Calculated properties

DFT-r2SCAN run on tetragonal SnAg3Pt4 (I4/mmm, No. 139), +2.4% (110) biaxial strain finished: 589 nm reflectivity = 58.91 %, 589 nm refractive index = 2.567, k (589 nm) = 3.502, k (193 nm) = 1.671
DFT-r2SCAN run on V3WCN2 (Imm2) finished: 589 nm reflectivity = 62.02 %, 589 nm refractive index = 3.616, k (589 nm) = 4.096, 193 nm refractive index = 1.700, k (193 nm) = 2.107
r2SCAN+rVV10 run on trigonal CuSc2GeO5 (P3m1, No. 156) finished: 589 nm reflectivity = 14.14 %, 589 nm refractive index = 2.142, k (589 nm) = 0.327, 193 nm refractive index = 2.637, k (193 nm) = 1.265
MS-B86bl run on YAu2GaAl (P4/nmm) finished: 589 nm reflectivity = 51.70 %, 589 nm refractive index = 2.311, k (589 nm) = 2.859, 193 nm refractive index = 0.963, k (193 nm) = 1.993
rSCAN run on trigonal WTa2Hf3N6 (P3m1, No. 156), +3% uniaxial strain parallel to [11-20] finished: 589 nm reflectivity = 40.70 %, 589 nm refractive index = 2.876, k (589 nm) = 2.092, 193 nm refractive index = 2.511, k (193 nm) = 1.580
WC run on B19 PtTi, uniaxial strain ∥ [010]: +4.5%, transverse dimensions constant finished: 589 nm reflectivity = 50.36 %, 589 nm refractive index = 3.514, k (589 nm) = 2.818, 193 nm refractive index = 1.340, k (193 nm) = 2.461
LAK run on hexagonal NbB2 finished: 589 nm reflectivity = 72.89 %, 589 nm refractive index = 1.988, k (589 nm) = 4.517, 193 nm refractive index = 2.448, k (193 nm) = 1.915
DFT-PBEsol run on LaTiO3 (P63/mmc) finished: 589 nm reflectivity = 3.914 %, 589 nm refractive index = 1.363, k (589 nm) = 0.301, 193 nm refractive index = 2.108, k (193 nm) = 1.431
DFT-PBEsol run on trigonal Mn8ReW3 (P3m1, No. 156) (remark: doubtful: two programs disagree under PBEsol) finished: 589 nm reflectivity = 66.30 %, k (589 nm) = 4.449, k (193 nm) = 2.737
DFT-r2SCAN run on hexagonal SnInCu6 (P-6m2, No. 187), fixed Ag6InSn cell finished: 589 nm reflectivity = 73.51 %, 589 nm refractive index = 1.326, k (589 nm) = 3.822, 193 nm refractive index = 0.749, k (193 nm) = 1.724
DFT-PBEsol run on tetragonal Au3RhTiHf (P4mm, No. 99) finished: 589 nm reflectivity = 49.66 %, 589 nm refractive index = 3.878, k (589 nm) = 2.650, k (193 nm) = 2.291
OFR2 run on Cd3SnS3Te (Amm2) finished: 589 nm reflectivity = 35.11 %, 589 nm refractive index = 3.258, k (589 nm) = 1.397, 193 nm refractive index = 1.364, k (193 nm) = 1.637
DFT-PBEsol run on hexagonal SnInAu6 (P-6m2, No. 187) (remark: doubtful: two programs disagree under PBEsol) finished: 589 nm reflectivity = 66.78 %, 589 nm refractive index = 1.745, k (589 nm) = 3.671, 193 nm refractive index = 1.506
DFT-PBEsol run on Ti2Co4InAl (P4/mmm) (remark: doubtful) finished: 589 nm reflectivity = 58.72 %, 193 nm refractive index = 1.607, k (193 nm) = 1.974
rev-vdW-DF2 run on rhombohedral Sn3S2SeTe3 (R3, No. 146) finished: 589 nm reflectivity = 36.37 %, 589 nm refractive index = 2.184, k (589 nm) = 1.895, 193 nm refractive index = 1.001, k (193 nm) = 2.078
DFT-PBEsol run on orthorhombic PbSe2 (Pbcn, No. 60) finished: 589 nm reflectivity = 40.12 %, 589 nm refractive index = 3.603, 193 nm refractive index = 0.838, k (193 nm) = 1.706
OFR2 run on tetragonal Zr2Al2TeSe (P4mm, No. 99), +2% (110) biaxial strain finished: 589 nm reflectivity = 57.48 %, k (589 nm) = 3.423, 193 nm refractive index = 1.197, k (193 nm) = 2.442
TASK run on hexagonal NiGe (P63/mmc, No. 194) finished: 589 nm reflectivity = 51.16 %, 589 nm refractive index = 2.606, k (589 nm) = 2.888, 193 nm refractive index = 1.172, k (193 nm) = 2.219
MS1 run on tetragonal In5RhLu (P4/mmm, No. 123) finished: 589 nm reflectivity = 59.51 %, 589 nm refractive index = 3.236, k (589 nm) = 3.745, 193 nm refractive index = 1.154, k (193 nm) = 2.232
DFT-r2SCAN run on tetragonal Cu2AgAsSe4 (P-42m, No. 111) (remark: doubtful: it relaxed to a cell whose proportions differ from the given one's by over 8%) finished: 589 nm reflectivity = 39.23 %, 589 nm refractive index = 2.670, k (589 nm) = 2.026, 193 nm refractive index = 2.006, k (193 nm) = 1.923
DFT-r2SCAN run on orthorhombic Al6PtCo5 (Cmmm, No. 65) finished: 589 nm reflectivity = 41.80 %, 589 nm refractive index = 2.753, k (589 nm) = 2.199, 193 nm refractive index = 2.383, k (193 nm) = 2.034
DFT-PBEsol run on tetragonal Al5CuPtCo (P4mm, No. 99) finished: 589 nm reflectivity = 69.80 %, 589 nm refractive index = 2.389, k (589 nm) = 4.489, k (193 nm) = 1.974
DFT-PBEsol run on Hf3Mn2Ag (P4/mmm), at 15 GPa finished: 589 nm reflectivity = 54.79 %, 589 nm refractive index = 3.709
DFT-r2SCAN run on Pt2Si3 (P63/mmc), +0.5% uniaxial strain along [11-20] finished: 589 nm reflectivity = 44.06 %, 589 nm refractive index = 2.697, k (589 nm) = 2.370, 193 nm refractive index = 1.998, k (193 nm) = 1.879